DFT results

With DFT-HSE06, we obtain for the C(O)–Sr(Hf) pair in monoclinic hafnium dioxide in No. 14 (charge -1, spin 1/2, on the O site with 3 Hf at a mean 2.08 Å, about C1 symmetry, nucleus: Hf with 7 O at 2.05 to 2.21 Å, 3.04 Å from the atom with the most spin) an atomic spin population (Voronoi partitioning) of 0.009 electrons and a d-projected spin magnetization within the atom's PAW sphere of 0.007 electrons.